Crystal, Symmetry, Method, Result
ZnTaO3, P-1, r²SCAN, stiffness coefficient c24 -2.8 GPa; stiffness coefficient c25 2.6 GPa; stiffness coefficient c26 -27.4 GPa; stiffness coefficient c34 -4.8 GPa; stiffness coefficient c35 -1.5 GPa; stiffness coefficient c36 -14.9 GPa
La₄Ir₃Ga, Pmm2, r²SCAN, stiffness coefficient c11 108 GPa; stiffness coefficient c12 66.4 GPa; stiffness coefficient c13 64.4 GPa; stiffness coefficient c22 106 GPa; stiffness coefficient c23 71.3 GPa; stiffness coefficient c33 89.5 GPa
Sc₃MgN, C2/m, r²SCAN, stiffness coefficient c44 63.0 GPa; stiffness coefficient c55 18.6 GPa; stiffness coefficient c66 31.9 GPa; stiffness coefficient c15 2.5 GPa; stiffness coefficient c25 -17.4 GPa; stiffness coefficient c35 11.5 GPa
AgAlSiS₄, I4̄, r²SCAN, stiffness coefficient c16 -1.6 GPa
C13H10N4S, C2/c, r2SCAN+rVV10, stiffness coefficient c11 34.5 GPa; stiffness coefficient c12 10.7 GPa; stiffness coefficient c13 5.7 GPa; stiffness coefficient c22 14.2 GPa; stiffness coefficient c23 8.0 GPa; stiffness coefficient c33 18.2 GPa
Ho2Cr2C3, C2/m, r²SCAN, stiffness coefficient c11 263 GPa; stiffness coefficient c12 96.1 GPa; stiffness coefficient c13 107 GPa; stiffness coefficient c22 267 GPa; stiffness coefficient c23 105 GPa; stiffness coefficient c33 295 GPa
IrVO₅, C2/c, r²SCAN, stiffness coefficient c46 -8.3 GPa
RuRhPt6, C2/m, r²SCAN, stiffness coefficient c11 370 GPa; stiffness coefficient c12 207 GPa; stiffness coefficient c13 184 GPa; stiffness coefficient c22 361 GPa; stiffness coefficient c23 217 GPa; stiffness coefficient c33 384 GPa
C₁₂H₁₀Cl₂N₂Zn, P1̄, r2SCAN+rVV10, stiffness coefficient c44 11.9 GPa; stiffness coefficient c55 13.9 GPa; stiffness coefficient c66 13.0 GPa; stiffness coefficient c14 -5.6 GPa; stiffness coefficient c15 -0.7 GPa; stiffness coefficient c16 -1.4 GPa
FePtSb₆, C2/m, r2SCAN+rVV10, stiffness coefficient c11 182 GPa; stiffness coefficient c12 43.3 GPa; stiffness coefficient c13 69.0 GPa; stiffness coefficient c22 199 GPa; stiffness coefficient c23 48.1 GPa; stiffness coefficient c33 182 GPa
Zr2Co2Au, P4/mbm, r²SCAN, stiffness coefficient c11 233 GPa; stiffness coefficient c12 98.4 GPa; stiffness coefficient c13 112 GPa; stiffness coefficient c33 212 GPa; stiffness coefficient c44 68.3 GPa; stiffness coefficient c66 79.9 GPa
Co₅B₁₆, Pmma, r²SCAN, stiffness coefficient c44 228 GPa; stiffness coefficient c55 154 GPa; stiffness coefficient c66 198 GPa
CrTe3, P21/c, r2SCAN+rVV10, stiffness coefficient c11 36.1 GPa; stiffness coefficient c12 14.0 GPa; stiffness coefficient c13 21.6 GPa; stiffness coefficient c22 63.7 GPa; stiffness coefficient c23 20.3 GPa; stiffness coefficient c33 69.9 GPa
Cu2RhTeO6, P-1, r²SCAN, stiffness coefficient c44 44.5 GPa; stiffness coefficient c55 49.3 GPa; stiffness coefficient c66 36.9 GPa; stiffness coefficient c14 -0.9 GPa; stiffness coefficient c15 1.0 GPa; stiffness coefficient c16 -14.9 GPa
Ti2Pd6Pt, C2/m, r²SCAN, stiffness coefficient c11 288 GPa; stiffness coefficient c12 168 GPa; stiffness coefficient c13 135 GPa; stiffness coefficient c22 249 GPa; stiffness coefficient c23 179 GPa; stiffness coefficient c33 292 GPa
ScRu₂RhC, P4/mmm, r²SCAN, stiffness coefficient c11 496 GPa; stiffness coefficient c12 126 GPa; stiffness coefficient c13 129 GPa; stiffness coefficient c33 470 GPa; stiffness coefficient c44 121 GPa; stiffness coefficient c66 128 GPa